{"formula": "rutile MgF₂", "case": "Cl_F center", "xc": "hybrid DFT (HSE06)", "remark": "the carriers may be the host's own; a charge may not be stable; the host's gap may be too narrow", "(2+/+) double donor level above the valence band [eV]": 1.06, "(2+/+) double donor level below the conduction band [eV]": 8.41}